{"compound": "amorphous-phase Ga2O3", "system": "O atom (bonded to 3 Ga; 3.99 Å from the defect) at an O vacancy (charge +2; the missing O was bonded to 3 Ga; nearest metals Ga at 1.9 Å, Ga at 2.1 Å, Ga at 2.4 Å, Ga at 3.5 Å and Ga at 3.5 Å)", "method": "DFT (r2SCAN)", "remark": "not checked against measurements; a learned potential made the glass; without the cell's charged background, about 0.2 eV higher per unit of positive charge; with the core hole its sign may differ", "initial-state chemical shift of the O 1s binding energy from its mean in the defect-free film [eV]": -0.29, "O 1s binding energy shift without final-state effects, relative to the same atom in the absence of the defect [eV]": 0.05}